Simulation summary

[DFT-r2SCAN] trigonal Ta2Sr4O9 [P-3c1]: depth of the self-trapped electron's level = 1.94 eV, electron self-trapping energy = 0.50 eV
[DFT-r2SCAN] YPtAs [P-6m2], (10-12) surface: surface energy = 1.2 J/m²
[the study of doping limits (r²SCAN, against HSE06's band edges)] monoclinic TaBa2N3 [C2/c]: n-type doping limit below the conduction-band bottom = -0.38 eV
[r²SCAN+rVV10] trigonal AuMgTe2 [P-3m1], (10-15) slab (remark: perhaps lowered by a distortion): surface energy = 0.3 J/m²
[OFR2] cubic Ti3MgN4 [Pm-3m]: volume = 9 Å³ per atom
[DFT-r2SCAN] trigonal In2Hf4C3 [P-3m1]: volume = 16 Å³ per atom
[DFT-r2SCAN] cubic ZnNi2Ge3 [Pn-3m]: density = 7.50 g/cm³, energy above competing phases = 19 meV/atom, cohesive energy = 3.91 eV/atom, states at Fermi level = 0.31 per eV per atom
[DFT-r2SCAN] triclinic Cs5InC3N6 [P1], (10-2) slab (remark: may be polar): surface energy = 0.2 J/m²
[derived from HSE06, and from the study of doping limits (r²SCAN, against HSE06's band edges)] orthorhombic InCuSeS [I2_12_12_1]: span between the two doping limits = 1.36 eV
[r²SCAN+rVV10] CsCl-type rubidium hydride: density = 3.24 g/cm³, energy above competing phases = 21 meV/atom, cohesive energy = 1.84 eV/atom; vs measured: RbH (Fm-3m): cohesive energy 1.82 eV per atom; RbH (rock salt, Fm-3m): density 2.6 g/cm³ (direct determination)
[DFT-r2SCAN] orthorhombic Re3B4 [Cmcm], (111) slab: surface energy = 3.1 J/m²
[DFT-r2SCAN] LaYCu4 [C2/m], (311) surface: surface energy = 1.1 J/m²
[r²SCAN+rVV10] rhombohedral TaLi7O6 [R3]: formation energy = -2.4 eV per atom
[DFT-r2SCAN] orthorhombic Ga2YLaCa2O8 [Pmc2_1]: formation energy = -3.0 eV per atom
[DFT-HSE06] trigonal V4CuCa7O12 [P3m1]: theoretical band gap = 1.9 eV
[DFT-HSE06] Cu3Si2AsSe4 [Cm]: magnetic moment = 0.0 μB per atom
[DFT-r2SCAN] TiTaAl2 [P4/mmm], (111) surface: surface energy = 2.0 J/m²
[DFT-r2SCAN] Rh7Au5Be10 [Amm2], (001) surface (remark: on the RhAu side of (001), next to Au and Rh): energy of H2's fragments side by side in r2SCAN = -0.67 eV
[r²SCAN+rVV10] trigonal Sn2Cd3TeI6Br2 [P-3m1]: density = 5.55 g/cm³, energy above competing phases = 25 meV/atom, cohesive energy = 2.45 eV/atom
[DFT-r2SCAN] monoclinic Th4N5H [P2/m], (001) slab: surface energy = 0.8 J/m²
[r²SCAN+rVV10] rhombohedral Hf12Cs3N16 [R32]: magnetic moment = 0.0 μB per atom
[DFT-r2SCAN] trigonal Ni7Co2 [P-31m]: bulk modulus = 223 GPa
[DFT-r2SCAN] orthorhombic Ga2RuCoY2 [Pmc2_1], (011) slab: adsorption energy of whole N2 in r2SCAN = -1.54 eV
[DFT-HSE06] rhombohedral GdKO2 [R-3m]: formation energy = -2.7 eV per atom
[DFT-r2SCAN] trigonal CuSbTe [P-3m1], (0001) slab: surface energy = 0.3 J/m²
[r²SCAN+U] CaBi2O4 [C2/m]: density = 7.06 g/cm³, energy above competing phases = 29 meV/atom
[DFT-r2SCAN] rhombohedral Hf4Ca3SrO12 [R3c], neutral O monovacancy, in the oxygen-rich limit: formation energy = 7.1 eV
[band alignment (HSE06, as a correction to r²SCAN)] monoclinic ZrHfCa2O6 [P2_1/c], (001) slab, against: GaAs (remark: from the mean of two faces 1.4 eV apart; about 1.2 eV more on a face of like energy): barrier for holes from GaAs by HSE06 = 1.05 eV, limiting barrier from GaAs by HSE06 at the most stable face = 1.05 eV
[DFT-r2SCAN] Al2TaV3O13 [C2/m]: formation energy = -2.8 eV per atom
[r²SCAN+rVV10] monoclinic SnCd30Se16S16 [Cm], (111) slab (remark: may be polar): surface energy = 0.5 J/m²
[DFT-r2SCAN] cubic Ti3Sb [Pm-3n]: shear modulus = 64 GPa, Young's modulus = 164 GPa
[r²SCAN+rVV10] tetragonal Ba2KSbS5 [I4/mcm]: shear modulus = 19 GPa, Young's modulus = 48 GPa